{"formula": "amorphous multicomponent oxide with In, Ga and Zn cations in a mole ratio of 10:1:1", "case": "In atom (bonded to 5 O; 3.35 Å from the defect) at an O vacancy holding two H (charge +2; as one H on metal and a hydroxyl; the missing O was bonded to 2 Ga and 1 Zn; nearest metals Ga at 1.8 Å, Zn at 1.9 Å, Ga at 2.8 Å, Ga at 3.2 Å and In at 3.5 Å)", "xc": "r2SCAN", "remark": "not checked against measurements; a learned potential made the glass; without the cell's charged background, about 0.2 eV higher per unit of positive charge; with the core hole its sign may differ", "In 1s XPS binding energy shift (initial-state approximation) referenced to the mean of all In sites in the defect-free film [eV]": 0.21, "ΔE_B(In 1s, initial state) with respect to the same site in the defect-free cell [eV]": 0.01}
{"formula": "amorphous InGaZnO4 generated with a cooling rate of 270 K/ps", "case": "In atom (neighbours O at 2.07, 2.13, 2.15, 2.17 and 2.17 Å; nearest metal Ga at 3.08 Å; 3.81 Å from the defect) at interstitial H (charge +1; as a hydroxyl; nearest metals Zn at 2.6 Å, In at 2.6 Å, In at 2.7 Å, Zn at 2.9 Å and Ga at 3.2 Å)", "xc": "r2SCAN", "remark": "not checked against measurements; a learned potential made the glass; includes a lasting rearrangement of the glass; without the cell's charged background, about 0.2 eV higher per unit of positive charge; with the core hole its sign may differ", "In 1s XPS binding energy shift (initial-state approximation) referenced to the mean of all In sites in the defect-free film [eV]": 0.33, "ΔE_B(In 1s, initial state) with respect to the same site in the defect-free cell [eV]": 0.26}
{"formula": "amorphous multicomponent oxide with In, Ga and Zn cations in a mole ratio of 5:1:6", "case": "In atom (bonded to 5 O; 3.60 Å from the defect) at an O vacancy (charge 0; the missing O was bonded to 3 In; nearest metals In at 1.5 Å, In at 2.2 Å, In at 2.6 Å, In at 3.5 Å and Zn at 3.5 Å)", "xc": "r2SCAN", "remark": "not checked against measurements; a learned potential made the glass; includes a lasting rearrangement of the glass; with the core hole its sign may differ", "In 1s XPS binding energy shift (initial-state approximation) referenced to the mean of all In sites in the defect-free film [eV]": 0.14, "ΔE_B(In 1s, initial state) with respect to the same site in the defect-free cell [eV]": -0.24}
{"formula": "a-In-Zn-O (cation ratio In:Zn = 5:1)", "case": "In atom (bonded to 6 O; 3.09 Å from the defect) at interstitial H (charge -1; as H on metal; nearest metals In at 1.9 Å, In at 1.9 Å, In at 3.1 Å, In at 3.3 Å and Zn at 3.4 Å)", "xc": "r2SCAN", "remark": "not checked against measurements; a learned potential made the glass; usually not the lowest form at this charge; without the cell's charged background, about 0.2 eV higher per unit of positive charge; with the core hole its sign may differ", "In 1s XPS binding energy shift (initial-state approximation) referenced to the mean of all In sites in the defect-free film [eV]": -0.08, "ΔE_B(In 1s, initial state) with respect to the same site in the defect-free cell [eV]": 0.01}